HfSiO4 [I41/amd], B on Si's site next to N on O's site, charge +3, spin 1/2, about C1 symmetry, nucleus: O with 1 Si at 1.63 Å and 2 Hf at 2.10 to 2.39 Å, 2.81 Å from the atom with the most spin; r2SCAN on HSE06 geometries; quadrupole coupling eQVzz/h of ¹⁷O: -2.79 MHz; net spin on the atom (in its Voronoi cell): 0.015 electrons
hafnium(IV) oxide [Pca2_1], Ti_Hf center, charge +2, spin 1, about C1 symmetry, nucleus: O with 1 Ti at 1.91 Å and 2 Hf at 2.23 to 2.54 Å, 2.78 Å from the atom with the most spin; r2SCAN on HSE06 geometries (remark: a lower, rearranged state exists; the electron may be partly the host's own); quadrupole coupling eQVzz/h of ¹⁷O: -6.55 MHz; net spin on the atom (in its Voronoi cell): 0.460 electrons
alpha-aluminum(III) oxide [R-3c], O_i-Y_Al pair, charge +2, spin 1, about C1 symmetry, nucleus: O with 3 Al at 1.80 to 1.89 Å and 1 Y at 2.21 Å, 2.16 Å from the atom with the most spin; r2SCAN on HSE06 geometries; quadrupole coupling eQVzz/h of ¹⁷O: 2.95 MHz; net spin on the atom (in its Voronoi cell): 0.226 electrons
ordered Hf0.5Zr0.5O2 [Pc], Pt_Hf center, polar orthorhombic phase, Hf and Zr in alternate (001) planes, charge -3, spin 1/2, about C1 symmetry, nucleus: O with 2 Zr at 2.05 to 2.19 Å and 1 Hf at 2.15 Å, 2.64 Å from the atom with the most spin; r2SCAN on HSE06 geometries (remark: this charge is never the stable one; the sign means little, as η is near 1); quadrupole coupling eQVzz/h of ¹⁷O: -1.30 MHz
magnesium monoxide, Na_Mg center, charge 0, spin 1/2, about Cs symmetry, nucleus: O with 5 Mg at 2.02 to 2.12 Å and 1 Na at 2.21 Å, 3.09 Å from the atom with the most spin; HSE06 (remark: HSE06, which gave the structure, may spread the hole too far; its structure isn't quite that of the measured centre; the sign means little, as η is near 1); quadrupole coupling eQVzz/h of ¹⁷O: -1.40 MHz; field-gradient asymmetry η: 0.99
cubic Y2O3 [Ia-3], F on O's site next to Zr on Y's site, charge +1, spin 1/2, on the Y site with 6 O at a mean 2.28 Å, about C1 symmetry, nucleus: O with 1 Zr at 2.25 Å and 3 Y at 2.29 to 2.34 Å, 2.25 Å from the atom with the most spin; PBEsol on HSE06 geometries (remark: the sign means little, as η is near 1); quadrupole coupling eQVzz/h of ¹⁷O: 0.76 MHz
beta-gallium sesquioxide, Ag_Ga center, charge +1, spin 1/2, on the Ga site with 6 O at a mean 2.00 Å, about C1 symmetry, nucleus: O with 2 Ga at 1.87 to 2.00 Å and 1 Ag at 2.00 Å, 3.23 Å from the atom with the most spin; HSE06 (remark: the sign means little, as η is near 1); quadrupole coupling eQVzz/h of ¹⁷O: 8.38 MHz; field-gradient asymmetry η: 0.99
rutile (titanium(IV) oxide), vanadium substituting for Ti, charge 0, spin 1/2, about C2v symmetry, nucleus: O with 2 Ti at 1.90 to 1.98 Å and 1 V at 1.96 Å, 1.96 Å from the atom with the most spin, mean of 4 alike; r2SCAN on HSE06 geometries (remark: its structure isn't quite that of the measured centre); quadrupole coupling eQVzz/h of ¹⁷O: -1.73 MHz; net spin on the atom (in its Voronoi cell): 0.012 electrons
zinc monoxide, In_Zn-Cu_Zn pair, charge +1, spin 1/2, about C1 symmetry, nucleus: O with 1 Cu at 1.91 Å and 3 Zn at 1.95 to 2.01 Å, 1.91 Å from the atom with the most spin; DD-PBE0 on HSE06 geometries (remark: the sign means little, as η is near 1); quadrupole coupling eQVzz/h of ¹⁷O: -0.84 MHz
m-zirconium(IV) oxide, N_O-Cl_O pair, charge +3, spin 1/2, on the O site with 3 Zr at a mean 2.09 Å and the O site with 3 Zr at a mean 2.09 Å, about C1 symmetry, nucleus: O with 3 Zr at 2.09 to 2.19 Å, 2.68 Å from the atom with the most spin; r2SCAN on HSE06 geometries; quadrupole coupling eQVzz/h of ¹⁷O: 0.60 MHz; net spin on the atom (in its Voronoi cell): 0.025 electrons
low quartz (silicon(IV) oxide), Zr_Si-Hf_Si pair, charge -1, spin 1/2, about C1 symmetry, nucleus: O with 1 Si at 1.59 Å and 1 Zr at 1.97 Å, 1.97 Å from the atom with the most spin; r2SCAN on HSE06 geometries (remark: a lower, rearranged state exists); quadrupole coupling eQVzz/h of ¹⁷O: -2.46 MHz; net spin on the atom (in its Voronoi cell): 0.021 electrons
alpha-quartz germanium(IV) oxide [P3_121], Mg_Ge center, charge +2, spin 2, about C1 symmetry, nucleus: O with 1 Ge at 1.80 Å, with the most spin; r2SCAN on HSE06 geometries (remark: a lower, rearranged state exists; the ground state is unsure); quadrupole coupling eQVzz/h of ¹⁷O: -13.8 MHz; net spin on the atom (in its Voronoi cell): 1.075 electrons
sinoite (disilicon dinitride oxide), O_N-Al_Si pair, charge -1, spin 1/2, about C1 symmetry, nucleus: O with 2 Si at 1.62 to 1.63 Å, 1.62 Å from the atom with the most spin; r2SCAN on HSE06 geometries (remark: this charge is never the stable one); quadrupole coupling eQVzz/h of ¹⁷O: -4.30 MHz; net spin on the atom (in its Voronoi cell): 0.088 electrons
tetragonal strontium titanium trioxide [I4/mcm], Cd_Ti center, charge -1, spin 1/2, about C1 symmetry, nucleus: O with 1 Ti at 1.91 Å, 1 Cd at 2.22 Å and 2 Sr at 2.45 to 2.51 Å, 2.24 Å from the atom with the most spin; r2SCAN on HSE06 geometries (remark: this charge is never the stable one; some of the distortion may be the host's own); quadrupole coupling eQVzz/h of ¹⁷O: -8.01 MHz; net spin on the atom (in its Voronoi cell): 0.393 electrons
gallium monoarsenide, Si_As-O_As pair, charge -1, spin 1/2, about C1 symmetry, nucleus: O with 3 Ga at 1.98 to 2.04 Å, part of the defect, 3.05 Å from the atom with the most spin; r2SCAN on HSE06 geometries (remark: this charge is never the stable one); quadrupole coupling eQVzz/h of ¹⁷O: 6.78 MHz; net spin on the atom (in its Voronoi cell): 0.083 electrons
zircon (ZrSiO4), V_O-V_O pair, charge -3, spin 1/2, about C1 symmetry, nucleus: O with 1 Si at 1.61 Å and 2 Zr at 2.18 to 2.42 Å, 3.73 Å from the atom with the most spin; PBEsol on HSE06 geometries (remark: the sign means little, as η is near 1); quadrupole coupling eQVzz/h of ¹⁷O: -2.31 MHz